Simulation summary

| Crystal | Space group | System | Functional | Remark | Result | experimental value |
|---|---|---|---|---|---|---|
| (20$\bar{2}$5)-oriented Ca$_{2}$Al$_{3}$Ge surface | R$\bar{3}$m | - | r2SCAN | - | work function Φ 3.3 eV | - |
| (010)-oriented La$_{3}$ZnO surface | Cmcm | - | r2SCAN+rVV10 | - | specific surface energy 1.0 J/m2 | - |
| ScAl$_{2}$B$_{6}$ | P6/mmm | - | r2SCAN | - | cell volume per atom 9 Å^3/atom | - |
| (01$\bar{1}$1)-oriented A-type Dy$_{2}$O$_{3}$ surface | - | - | r2SCAN | - | specific surface energy 1.1 J/m2 | - |
| Ag3BiSe4 | I-42m | (312) surface | r2SCAN+rVV10 | - | specific surface energy 0.3 J/m2 | - |
| CsAgCO$_{3}$ | Ibca | - | r2SCAN | - | net magnetic moment μ 0.0 μB per atom | - |
| beta-CdP$_{2}$ | - | - | r2SCAN | - | electronic dielectric permittivity ε$_{el}$ (r2SCAN meta-GGA) 8.86 | CdP2 (tetragonal): electronic permittivity = 7.7 (single crystal, along c, 300 K, infrared reflectivity oscillator fit) |
| BeGeN$_{2}$ | C222 | - | r2SCAN | - | formation enthalpy -0.8 eV per atom | - |
| Ag$_{8}$HgCd$_{15}$Al$_{8}$S$_{32}$ | I$\bar{4}$ | - | r2SCANh | - | formation enthalpy -0.9 eV per atom | - |
| CdAlSbTe | Pmm2 | - | HSE06+D3 | - | calculated minimum direct band gap 1.07 eV; calculated fundamental gap including spin–orbit effects 0.90 eV; mass density 5.27 g cm⁻³; ΔE vs. competing phases 70 meV per atom | - |
| Li$_{2}$BaBi$_{2}$ | I4/mmm | - | r2SCAN | - | formation enthalpy -0.8 eV per atom | - |
| InGe6Se8 | R-3 | (0001) surface | r2SCAN | - | adsorption energy of intact H$_{2}$O (r²SCAN) -0.27 eV | - |
| MgB$_{2}$C$_{2}$ | Pnnm | - | r2SCAN | - | net magnetic moment μ 0.0 μB per atom | - |
| La$_{4}$AgO$_{7}$ | C2/m | - | r2SCAN+rVV10 | - | net magnetic moment μ 0.0 μB per atom | - |
| Al$_{5}$Si | Cmmm | - | r2SCAN | - | compression modulus 92 GPa | - |
| Cs$_{2}$ZnSnTe$_{4}$ | I$\bar{4}$2m | - | an optimally tuned hybrid (PBE-based, with a spin-orbit correction) | - | calculated lowest direct band gap minus fundamental band gap from the optimally tuned hybrid 0.75 eV | - |
| Sr2Zr7O16 | R-3 | interstitial Fe | r2SCAN, against HSE06's band edges | - | donor level below the CBM 1.57 eV; acceptor level above the VBM 4.86 eV; ionisation energy of the defect's deepest level with respect to the closer band edge 2.42 eV | - |
| Hf8Zr7WO32 | P1 | - | r2SCAN | the magnetic order is undecided | net magnetic moment μ 0.0 μB per atom | - |
| Mn$_{3}$Ga$_{2}$Al$_{2}$ | C2/m | - | r2SCAN | - | formation enthalpy -0.2 eV per atom | - |
| FeIr$_{2}$ | Immm | j: 1.0, double counting: fixed, kelvin: 600 | r2SCAN+DMFT at 600 K with J = 1 eV and a fixed double counting, paramagnetic | - | DMFT gap in the paramagnetic phase 0.0 eV; largest persistent on-site moment along one axis in the paramagnetic DMFT solution 1.43 μB; largest instantaneous local magnetic moment along one axis from DMFT 2.30 μB | - |
| (11$\bar{2}$1)-oriented Sc$_{3}$CuAl$_{3}$Si$_{2}$ surface | P$\bar{6}$2m | - | the study of adsorption in HSE06 (starting from r2SCAN's structures) | on one of two sides that nearly tie | ΔE_H* (HSE06) -0.71 eV; atomic hydrogen adsorption energy minus CH$_{3}$ adsorption energy with the HSE06 hybrid functional -0.57 eV | - |
| Cr$_{2}$NbO$_{8}$ | C2/m | - | r2SCAN+rVV10 | - | calculated electronic band gap 0.0 eV | - |
| HfTaMn | I4mm | - | r2SCAN | - | average formation energy E$_{f}$ for a vacancy set 1.64 eV | - |
| LaRh$_{5}$P$_{2}$ | Immm | - | r2SCAN | - | compression modulus 190 GPa | - |
| AgTa2Te4 | Pm | - | r2SCAN+rVV10 | - | net magnetic moment μ 0.0 μB per atom | - |
| Zn2Ti3O8 | P4332 | V on Ti's site | r2SCAN, against HSE06's band edges | - | donor level below the CBM 1.78 eV; acceptor level above the VBM 3.48 eV; ionisation energy of the defect's deepest level with respect to the closer band edge 1.78 eV; photon energy ħω_max at the maximum of the defect emission band 1.89 eV; defect capture barrier E$_{b}$ (classical) 1.20 eV | - |
| (0001)-oriented SrIr surface | R$\bar{3}$m | - | r2SCAN | - | r²SCAN adsorption energy of H -0.562 eV; r²SCAN adsorption energy of CO -0.86 eV; r2SCAN adsorption energy of H relative to that of CO 0.30 eV | - |
| Gd2HgO4 | C2/m | - | r2SCAN | - | cell volume per atom 15 Å^3/atom | - |
| AgBiOS | P4/nmm | - | r2SCAN+rVV10 | - | net magnetic moment μ 0.0 μB per atom | - |
| Sm$_{3}$AgSiS$_{7}$ | P6$_{3}$ | - | HSE06 | 4f moments left out | net magnetic moment μ 0.0 μB per atom | - |
| (001)-oriented B19 WIr surface | Pmma | - | RPBE | - | adsorption energy of intact N$_{2}$ (RPBE) -0.09 eV | - |
| As$_{2}$Te$_{3}$ | P2$_{1}$/c | - | r2SCAN+rVV10 | - | net magnetic moment μ 0.0 μB per atom | - |